Calculated properties

formula & space group & method & theoretical density [g/cm3] & E_compound − E_competing phases [meV/atom] & cohesive energy [eV atom⁻¹] & density of states at the Fermi energy [per eV per atom] \\
\hline
Ni3ZnGa2 & No. 191 & DFT-r2SCAN & 7.61 & 63 & 3.80 & 0.37 \\